Simulation summary

A neutral W vacancy in HfWC (P3m1) (27-atom cell, from the pure elements) was studied in PET-OMat-S (machine-learned potential), where its E_form equals 3.7 eV.

A neutral Si vacancy (site 5 of 7) in orthorhombic GeSi11 (Pmm2) (Ge-rich limit, 24-atom supercell) was studied in PET-OMat-S (machine-learned potential), where its E_form equals 3.3 eV.

A neutral Ge vacancy (site 2 of 6) in monoclinic Ge6SeTe5 (Cm) (36-atom simulation cell, with respect to the elemental phases) was studied in r2SCAN meta-GGA, where its E_form equals 0.4 eV.

Within GGA-PBE, a neutral Mo vacancy (site 1 of 2) in W2Mo3 (C2/m) (25-atom cell, W-rich) (remark: doubtful: it includes the strain energy of another functional's geometry) is found to have an E_form of 2.8 eV.

Within GGA-PBE, a neutral Sb vacancy in marcasite-type RuSb2 (Pnnm) (Sb-rich limit, 24-atom supercell) is found to have an E_form of 3.0 eV.

Within GGA-PBE, a neutral W vacancy in Li2NiW2O8 (P-1) (26-atom cell, from the pure elements) is found to have an E_form of 13.5 eV.

Within GGA-PBEsol, a neutral As vacancy (site 2 of 2) in triclinic CoAs2 (P-1) (Co-rich limit, 36-atom supercell) is found to have an E_form of 2.4 eV.

A neutral N vacancy (site 5 of 8) in monoclinic ordered Ge0.5Si2.5N4 (Pm) (28-atom simulation cell, with respect to the elemental phases) was studied in GGA-PBE (remark: doubtful), where its E_form equals 5.4 eV.

A neutral O vacancy (6-fold site) in Sr2RuNbO6 (I4/m) (30-atom cell, from the pure elements) was studied in GGA-PBE, where its E_form equals 4.7 eV.

Within PET-OMat-S (machine-learned potential), a neutral Sn-on-Ge antisite (site 1 of 3) in monoclinic ordered Sn0.5Ge1.5SiN4 (Pm) (42-atom simulation cell, with respect to the elemental phases) is found to have an E_form of 0.8 eV.

A neutral Cu-on-Te antisite in pyrite CuTe2 (Te-rich limit, 24-atom supercell) was studied in PET-MAD-S 1.6 (machine-learned potential), where its E_form equals 1.0 eV.

Within DFT-LDA, a neutral Al vacancy (next to 1 As and 3 P) in Al2AsP (P3m1) (32-atom cell, from the pure elements) is found to have an E_form of 4.8 eV.

Within WC, a neutral N vacancy (next to 2 Al, 3 In and 1 Sc) in monoclinic AlIn3Sc2N6 (Pm) (24-atom simulation cell, with respect to the elemental phases) (remark: doubtful: it includes the strain energy of another functional's geometry) is found to have an E_form of 2.9 eV.

Within PBE+D3(BJ), a neutral Cu interstitial in monoclinic CuP2 (P21/c) (P-rich limit, 24-atom supercell) (remark: doubtful: it includes the strain energy of another functional's geometry) is found to have an E_form of 1.7 eV.

Within r2SCAN+SOC, a neutral W vacancy (site 1 of 3) in monoclinic W3TaGeSi7 (Cm) (36-atom simulation cell, with respect to the elemental phases) (remark: doubtful: it includes the strain energy of another functional's geometry) is found to have an E_form of 3.7 eV.

A neutral Fe vacancy in tetragonal NiCoFe2 (P4/mmm) (32-atom simulation cell, with respect to the elemental phases) was studied in GGA-PBEsol, where its E_form equals 1.2 eV.